Simulation summary

Compound & Symmetry & Case & Method & Remark & Result \\
\hline
HfZr2Ru3 & P4/mmm & - & r2SCAN & - & electronic density of states near the Fermi level (within about 0.4 eV) 0.297 states/eV per atom \\
AlB2-type TiB2 & - & -1.5% uniaxial deformation along [11-20] & CHGNet 0.3.0 (machine-learned potential) & - & strain-induced change in total energy 1.068 meV atom⁻¹; σ (uniaxial, tension positive) -2.924 GPa \\
Heusler ScCu2In & Fm-3m, no. 225 & - & HSE06 & - & calculated energy gap 0.0 eV \\
Hf2S & P63/mmc, no. 194 & under biaxial strain of +0.75% in the (0001) plane & r2SCAN & - & electronic density of states near the Fermi level (within about 0.2 eV) 0.395 states/eV per atom; strain-induced change in total energy 1.543 meV atom⁻¹; average in-plane stress (σ_xx + σ_yy)/2 (tensile > 0) 1.833 GPa \\
Ca2Ni3As & R-3m, no. 166 & using the Ca2Rh3As cell parameters & WC & - & electronic density of states near the Fermi level (within about 0.2 eV) 0.636 states/eV per atom \\
Ca2SiO4 & Fddd, no. 70 & - & r2SCAN & - & effective mass of electrons 0.48 m₀ \\
FePd2Cu & P4/mmm, no. 123 & -1.5% uniaxial deformation along [001] & HSE06 & doubtful: the cells may be in different spin or electronic states, so their differences needn't come from the stated change & volume 14 Å³/atom \\
PdPtAgGa & I4/mmm, no. 139 & under biaxial strain of -1% in the (001) plane & MACE-MPA-0 (machine-learned potential) & without LO-TO splitting & highest Γ-point phonon frequency 193 cm⁻¹ \\
LaAg2Al2 & I4/mmm, no. 139 & under biaxial strain of +1.5% in the (110) plane & LDA & - & calculated energy gap 0.0 eV \\
NbInPb & Cmcm, no. 63 & - & PET-OMAD-S (machine-learned potential) & - & volume 22 Å³/atom \\
YAgSeS & Cm & - & revTPSS & doubtful: it includes the strain energy of another functional's geometry & energy of mixing ΔE_mix (reference states: YAgS2 and YAgSe2, both in space group C2/m) 7.173 meV atom⁻¹ \\
Y3PdZn2 & P-3m1, no. 164 & - & PBEsol+DMFT & - & maximum long-time d-shell magnetic moment in the paramagnetic phase 0.008 Bohr magnetons; largest instantaneous d-electron local moment 0.748 Bohr magnetons; quasiparticle mass renormalization 1.003 \\
MnNi5 & P4/mmm, no. 123 & - & PBEsol & not the ground state & ΔH_f 0.0 eV/atom \\
InGa3P3As & R3m & on the lattice of InGa3P3Sb & PBEsol & - & calculated minimum direct energy gap 0.406 eV \\
HfSe2Br2 & P-1, no. 2 & - & PET-OMAD-S+D3(BJ) (machine-learned potential) & - & K_0 31 GPa \\
HfSe3 & P21/m, no. 11 & - & rVV10 & - & volume 24 Å³/atom \\
MgGeS2 & P63mc, no. 186 & - & r2SCAN & doubtful: it includes the strain energy of another functional's geometry & ΔH_f -0.8 eV/atom \\
Ga2AlIn4P7 & Imm2, no. 44 & - & PBEsol & - & effective mass of electrons 0.09 m₀ \\
Ga6P2As3Sb & P-4m2 & - & HSE06 & - & lowest optical-branch frequency at the BZ center (negative for an imaginary mode) 51.71 cm⁻¹ \\
ZnIn2SnAs4 & I-42m, no. 121 & - & HSE06 & - & calculated energy gap 0.5 eV \\
Ti4N & Cmmm & - & PET-OMat-S (machine-learned potential) & - & lowest optical-branch frequency at the BZ center (negative for an imaginary mode) 50.52 cm⁻¹ \\
PtAu3 & P-6m2, no. 187 & - & optPBE-vdW & - & electronic density of states near the Fermi level (within about 0.2 eV) 0.398 states/eV per atom; average band velocity magnitude at E_F 8.849 10⁵ m/s; direction-averaged Drude plasma frequency 6.971 eV; ab-plane unscreened plasma frequency 7.338 eV; intraband plasma energy for polarisation parallel to the c axis 6.170 eV; product of resistivity and electron mean free path, averaged over directions 9.359 10⁻¹⁶ Ω m² \\
CdI2-type SiS2 & P-3m1 & +1.2% shear strain between [11-20] and [0001] & r²SCAN-L & - & calculated minimum direct energy gap 2.178 eV \\
Cu2Al2SeSTe2 & C2 & - & MACE-MPA-0+D3(BJ) (machine-learned potential) & - & volume 23 Å³/atom \\